Computed values

Formula & Space group & System & Functional & Remark & Result \\
\hline
SnGe3 & #160 & (0001)-plane biaxial strain: +1.5%, cell clamped out of plane & vdW-DF2 & - & electronic density of states near the Fermi level (within about 0.2 eV) 0.166 states/eV per atom; Fermi-surface average of v_F 5.556 10⁵ m/s; strain energy E_s 3.449 meV atom⁻¹; average in-plane stress (tensile positive) 1.282 GPa \\
Mn2InGe & #123 & - & r2SCAN & doubtful: it relaxed to a cell whose proportions differ from the given one's by over 8% & heat of formation 0.02 eV/atom \\
IrZnCuGa & #216 & - & MS0 & - & heat of formation -0.11 eV/atom \\
Na2TiF6 (sodium hexafluorotitanate) & #162 & - & PET-MAD-S 1.6 (machine-learned potential) & - & softest optical mode frequency at q = 0 (negative if unstable) 19.85 cm^-1 \\
In2GaP3 & I-4m2 & at 2 GPa & GW (G₀W₀@r2SCAN) & - & computed band-gap energy 1.83 eV \\
In2Ti2O7 & #12 & (001)-plane biaxial strain: -3%, cell clamped out of plane & HSE06 & - & computed band-gap energy 5.07 eV \\
Ti2Ru3RhAl2 & #119 & - & PBEsol & - & stiffness matrix element C33 381.6 GPa; stiffness matrix element C44 101.9 GPa; isotropic Poisson ratio (VRH) 0.292; polycrystalline longitudinal sound velocity 6.644 km/s; transverse wave speed c_T in a polycrystalline solid 3.598 km/s; Debye temperature from elastic constants 500.3 K \\
HgZnSi2P4 & #82 & - & HSE06 & - & computed minimum direct band gap 2.266 eV \\
B19 WIr & - & -1.5% (010) biaxial strain & PBEsol & without LO-TO splitting & ω_max(Γ) 204 cm^-1 \\
Ta2Nb2CN & #156 & - & PBEsol & - & incompressibility 261 GPa \\
PbNbO3 & #221 & - & LDA & - & incompressibility 211 GPa \\
LiSbO2 & C2/c & - & HSE06 & - & computed minimum direct band gap 3.559 eV \\